At the PBE0-D3(BJ)//ωB97X-D3(BJ) level, the gas-phase dissociative ionization e⁻ + ZnMe2(SMe2) → ZnMe(SMe2)⁺ + CH3 + 2 e⁻ (remark: not checked against measurements) shows a thermochemical threshold energy at 0 K of 8.01 eV.
According to r2SCAN-D4//ωB97X-D3(BJ), the process SnH3Br(g) + e⁻ → SnH2Br(g) + H⁺(g) + 2e⁻ (remark: not checked against measurements) has a thermochemical threshold energy at 0 K of 16.60 eV.
At the r2SCAN-D4//ωB97X-D3(BJ) level, the electron-impact fragmentation of MoCl4(NH2) gas into the cation MoCl3(NH2)⁺ and the atomic anion Cl⁻ (remark: not checked against measurements) shows a thermochemical threshold energy at 0 K of 6.96 eV.
According to B2GP-PLYP-D3(BJ)//ωB97X-D3(BJ), the gas-phase ion-pair formation e⁻ + SnMe(OMe)3 → Sn(OMe)3⁻ + CH3⁺ + e⁻ (remark: not checked against measurements) has a thermochemical threshold energy at 0 K of 9.50 eV.
At the B2GP-PLYP-D3(BJ)//ωB97X-D3(BJ) level, the gas-phase dissociative electron attachment e⁻ + Pt(CO)2(NH3) → Pt(CO)(NH3)⁻ + CO (remark: not checked against measurements) shows a thermochemical threshold energy at 0 K of 0.25 eV.
According to PBE0-D3(BJ)//ωB97X-D3(BJ), the gas-phase ion-pair formation e⁻ + AlCl2(OtBu) → AlCl2⁻ + OtBu⁺ (rearranged) + e⁻ (remark: not checked against measurements) has a thermochemical threshold energy at 0 K of 8.35 eV.
According to CCSD(T)//ωB97X-D3(BJ), the gas-phase electron-impact dissociative ionization e + SnCl2(C2H4) → SnCl2⁺ + C2H4 + 2e (remark: not checked against measurements) has a thermochemical threshold energy at 0 K of 10.31 eV.
At the PBE0-D3(BJ)//ωB97X-D3(BJ) level, the gas-phase dissociative ionization e⁻ + Ni(acac) → Ni + acac⁺ (rearranged) + 2 e⁻ (acac: acetylacetonato) (remark: not checked against measurements) shows a thermochemical threshold energy at 0 K of 12.27 eV.
According to B2GP-PLYP-D3(BJ)//ωB97X-D3(BJ), dissociative electron attachment to gas-phase SiFBrI yielding F⁻ and SiBrI (remark: not checked against measurements) has a thermochemical threshold energy at 0 K of 1.32 eV.
According to ωB97M-V//ωB97X-D3(BJ), the electron-impact fragmentation of BHF gas into the cation BH⁺ and the atomic anion F⁻ (remark: not checked against measurements) has a thermochemical threshold energy at 0 K of 12.69 eV.
At the PBE0-D3(BJ)//ωB97X-D3(BJ) level, the gas-phase ion-pair formation e⁻ + SnMe2Et → SnMeEt⁺ + CH3⁻ + e⁻ (remark: not checked against measurements) shows a thermochemical threshold energy at 0 K of 9.16 eV.
At the ωB97M-V//ωB97X-D3(BJ) level, the gas-phase DEA pathway from SnCl2(NH2) to the fragment anion NH2⁻ and its neutral counterpart SnCl2 (remark: not checked against measurements) shows a thermochemical threshold energy at 0 K of 0.59 eV.
According to PBE0-D3(BJ)//ωB97X-D3(BJ), the electron-impact fragmentation of ZrCl2 gas into the cation ZrCl⁺ and the atomic anion Cl⁻ (remark: not checked against measurements) has a thermochemical threshold energy at 0 K of 8.37 eV.
At the PBE0-D3(BJ)//ωB97X-D3(BJ) level, the gas-phase ion-pair formation e⁻ + CH2FCH2 → CH2FCH⁺ (rearranged) + H⁻ + e⁻ (parent molecule: 2-fluoroethyl radical) (remark: not checked against measurements) shows a thermochemical threshold energy at 0 K of 10.92 eV.
At the ωB97M-V//ωB97X-D3(BJ) level, the gas-phase dissociative ionization e⁻ + HfMeCl → HfCl⁺ + CH3 + 2 e⁻ (remark: not checked against measurements; spin-contaminated) shows a thermochemical threshold energy at 0 K of 10.06 eV.
At the ωB97M-V//ωB97X-D3(BJ) level, the gas-phase dissociative ionization e⁻ + ZnEt(NHtBu) → Zn(NHtBu) + C2H5⁺ + 2 e⁻ (remark: not checked against measurements) shows a thermochemical threshold energy at 0 K of 11.01 eV.